Simulation summary

[r²SCAN+rVV10] a rearranged form of amorphous Si3N4 with NH2 and NH, after replacing 0.9 NH2 per nm² by Cl, 1.16 nm² cell (remark: from a provisional projection; one patch of a glass that a learned potential made): mean ICOHP for Cl-Si pairs where the added Cl binds to 1 Si = -6.71 eV, ICOBI-derived mean bond order of Cl–Si bonds formed by added Cl having 1 Si in the first coordination shell = 0.76
[ωB97X-D3(BJ)] gaseous InH3(PH3)⁻, doublet, in loosely held pieces, anion of: trihydrido(phosphine)indium: d_min(In–H) = 1.787 Å, d(In–P) = 4.060 Å
[rev-vdW-DF2] layer of H adatoms on the (111) surface of Mo, cell cross-section 1.2 nm^2 (remark: at best metastable in rev-vdW-DF2): work function of the adsorbate-covered surface at 23.3 per nm² = 5.55 eV, adsorbate Bader charge, averaged over the adlayer, at 23.3 adsorbates/nm² = -0.33 e
[PBE0-D3(BJ)//ωB97X-D3(BJ)] gas-phase dissociative ionization e⁻ + Rh(C5Me5)(C2H4) → Rh(C5Me5) + C2H4⁺ + 2 e⁻ (remark: not checked against measurements): 0 K thermochemical threshold energy = 12.31 eV
[HSE06 ΔSCF on r²SCAN geometries] amorphous multicomponent oxide with In, Ga and Zn cations in a mole ratio of 3:2:1, O atom (neighbours Ga at 1.92 Å (which has 4 O), In at 2.16 Å (5 O), In at 2.17 Å (6 O), In at 2.31 Å (5 O); 1.73 Å from the defect) at an O vacancy holding one H (charge -1; as H on metal; the missing O was bonded to 2 In and 2 Ga; nearest metals In at 2.0 Å, In at 2.3 Å, Ga at 2.3 Å, Ga at 2.3 Å and In at 2.9 Å) (remark: not checked against measurements; a learned potential made the glass; it may ionize in a larger cell; metals trap two of the electrons, and in HSE06 such forms are almost never as stable as charge +1; without the cell's charged background, about 0.2 eV higher per unit of positive charge): O 1s core-level binding energy shift relative to the O average in the defect-free film = -0.24 eV
[ωB97M-V//PBE0-D3(BJ)] gas-phase reaction AsH2Cl → AsH + HCl (remark: not checked against measurements): ΔH_rxn at 298 K = 165.4 kJ/mol, reaction Gibbs energy, Δ_rG, at T = 298 K and p = 1 bar = 128 kJ/mol, reaction Gibbs energy, Δ_rG, at T = 500 K and p = 1 bar = 102 kJ/mol, reaction Gibbs energy, Δ_rG, at T = 700 K and p = 1 bar = 76 kJ/mol
[ωB97M-V//ωB97X-D3(BJ)] the gas-phase dissociation AlCl3(OH2)⁺ → AlCl2(OH2)⁺ + Cl (remark: not checked against measurements): dissociation energy (T = 0 K) = 1.13 eV
[DD-PBE0 on r²SCAN+rVV10 geometries] Ba-substituted perovskite SrTiO₃ (4 Ba on Sr sites per 8 formula units), one quasi-random cell, (001) film clamped to the lattice of SrVO3, space group P42mc (remark: not checked against measurements; for one orientation of the dopants): theoretical electronic band gap = 3.55 eV
[B3LYP-D4/C-PCM with no outer waters] [Co(C₂H₇NO)₂(H₂O)₂]²⁺ in aqueous solution, octahedral, quartet, ligand bound by 2 alcohol OH and 2 amine N, protonated at coordinated alcohol O ×2; ligand, in any protonation state: ethanolamine: O–H bond length for the most positively charged H = 0.971 Å, ZPE correction = 660.8 kJ/mol, CN_Co = 6
[rev-vdW-DF2] *CH₃C(O)NC → *CH₂C(O)NC + *H over Ni(111) (remark: this method missed its lab check): reaction barrier measured from the adsorbed reactant = 1.35 eV
[r2SCAN] hcp Ru (P6₃/mmc), Cr substitutional (remark: the same calculation in PBEsol missed its lab check): trace of the relaxation volume tensor = -0.9 Å^3, strain derivative of the formation energy under tensile biaxial strain in the (001) plane = 36 meV/%, ∂E_form/∂ε for [100] uniaxial loading with free lateral relaxation, tensile strain positive = 13 meV/%
[PBE0-D3(BJ)] gaseous [In(NH2)]2: shortest In-N bond in the coordination sphere of the central atom = 2.322 Å, longest indium-nitrogen distance from centre to ligand = 2.325 Å, IAO net atomic charge on the central indium atom = 0.37 e, Q_Bader of the central In = 0.61 e, central atom–central atom distance = 3.534 Å